First-principles data

Compound & Space group & Functional & Result \\
\hline
Ba$_{2}$CaB$_{6}$O$_{12}$ & R$\bar{3}$c & r2SCAN & m$_{h}$* (ab plane) 2.1 m0 \\
Cs$_{3}$Sn$_{2}$GeBr$_{9}$ & P$\bar{3}$m1 & r²SCAN+rVV10 & m$_{h}$* (ab plane) 0.055 m0; c-axis hole effective mass 0.056 m0 \\
Ca$_{2}$CmNbO$_{6}$ & Pc & r2SCAN & m* of holes at 4° from the c-axis 17 m0; hole effective mass along the b axis 26 m0; hole effective mass at 4° from the a* axis 34 m0 \\
SrZnOS & Cmcm & r2SCAN & c-axis hole effective mass 0.41 m0; hole effective mass along the b axis 1.4 m0; m*$_{h}$,a 1.7 m0 \\
K$_{2}$MnZr$_{2}$Se$_{6}$ & C2/m & r²SCAN+rVV10 & hole effective mass along the b axis 1.6 m0; m*$_{h}$,a 3.0 m0 \\
Sr$_{2}$FeNpO$_{6}$ & P2$_{1}$/c & r²SCAN+U & m*$_{h}$,a 2.2 m0; hole effective mass along the b axis 2.4 m0 \\
RaPdCl6 & R-3m & r²SCAN+rVV10 & m$_{h}$* (ab plane) 1.2 m0; c-axis hole effective mass 4.2 m0 \\
HgBeTe2 & Pmc21 & r²SCAN+rVV10 & m*$_{h}$,a 0.16 m0; hole effective mass along the b axis 1.1 m0; c-axis hole effective mass 1.2 m0 \\
CsLaSnBr6 & P312 & r²SCAN+rVV10 & m$_{h}$* (ab plane) 4.3 m0; c-axis hole effective mass 7.8 m0 \\
C9H6EuN3O7 & P-1 & r²SCAN+rVV10 & m*$_{h}$ (12° off [01$\bar{1}$]) 4.6 m0; m*$_{h}$ (22° off [111]) 14 m0 \\
BaAu2As4 & Fddd & r²SCAN+rVV10 & m*$_{h}$,a 0.13 m0; hole effective mass along the b axis 0.29 m0 \\
Bi$_{4}$V$_{2}$O$_{11}$ & P$\bar{1}$ & r2SCAN & hole effective mass at 15° from the normal to the ab plane 1.2 m0; m*$_{h}$ (17° off [110]) 3.3 m0; m*$_{h}$ (22° off [1$\bar{1}$0]) 9.5 m0 \\
β-Ni2As2O7 & C2/m & r²SCAN+U & hole effective mass at 30° from the normal to the ab plane 6.6 m0; hole effective mass along the b axis 7.0 m0; m$_{h}$* (30° from a) 9.9 m0 \\
C$_{4}$H$_{10}$N$_{4}$Na$_{2}$O$_{7}$ & P$\bar{1}$ & r²SCAN+rVV10 & m$_{h}$* (3° from a) 11 m0 \\
C$_{10}$H$_{12}$N$_{4}$O$_{4}$ & P2$_{1}$ & r²SCAN+rVV10 & hole effective mass along the b axis 4.0 m0; m$_{h}$* (⊥ bc plane) 15 m0 \\
RbTlMn$_{2}$Br$_{8}$ & P$\bar{3}$ & r²SCAN+U+rVV10 & m$_{h}$* (ab plane) 12 m0; c-axis hole effective mass 26 m0 \\
HgSb$_{2}$Se$_{2}$Cl$_{2}$ & C2/m & r²SCAN+rVV10 & hole effective mass at 16° from the normal to the ab plane 0.20 m0; hole effective mass along the b axis 0.62 m0; m$_{h}$* (16° from a) 0.89 m0 \\
C8H13N3O5 & P21 & r²SCAN+rVV10 & hole effective mass along the b axis 6.6 m0; hole effective mass at 5° from the a* axis 31 m0 \\
Ca$_{3}$CrN$_{4}$ & Pnma & r2SCAN & m*$_{h}$,a 1.1 m0; hole effective mass along the b axis 1.3 m0; c-axis hole effective mass 7.9 m0 \\
Sr$_{2}$FeO$_{4}$ & P2$_{1}$/c & r²SCAN+U & hole effective mass along the b axis 11 m0; m$_{h}$* (6° from a) 12 m0 \\
Rb2AgPS4 & P-1 & r²SCAN+rVV10 & m*$_{h}$ (6° off [1$\bar{1}$0]) 1.5 m0; m*$_{h}$ (11° off [110]) 2.8 m0; hole effective mass at 7° from the normal to the ab plane 8.0 m0 \\
MgInNpCl6 & P-31c & r²SCAN+rVV10 & m$_{h}$* (ab plane) 21 m0 \\
CmCoH$_{6}$ & R$\bar{3}$m & r2SCAN & m$_{h}$* (ab plane) 0.40 m0; c-axis hole effective mass 0.35 m0 \\
Ag$_{3}$ClF$_{3}$ & P$\bar{1}$ & r2SCAN & m*$_{h}$ (2° off [110]) 1.2 m0; hole effective mass at 26° from the a* axis 9.3 m0; hole effective mass at 4° from the normal to the ab plane 44 m0 \\